Simulation summary

Crystal	System	Functional	Remark	Segregation energy at the most stable site, relative to a substitutional site in bulk Ir (negative = favorable segregation) [eV]
Ti at the Σ3 (112)[1-10] symmetric tilt grain boundary in fcc Ir	one solute atom per 0.72 nm²	RPBE	the same calculation in r2SCAN missed its lab check	0.08